Simulation summary

amorphous HfO2 with 6.7 F per nm², surface Hf atom (bonded to 4 O and F, and to 2 F of the adsorbate; 3.3 Å below the adsorbate-free surface's top heavy atom) beside reacted NF3 (split into NO (with O from the slab, with no bond to the surface) and 3 × F (on Hf)), coverage 0.84 per nm² by r2SCAN on r2SCAN+rVV10 geometries (remark: one small patch, and a learned potential made the glass; the surface is metastable, as it has a lower form; other products may be lower) => ground-state Bader charge of Hf 2.69 e, atoms-in-molecules (AIM) charge on Hf with the core vacancy present and its charge counted 2.87 e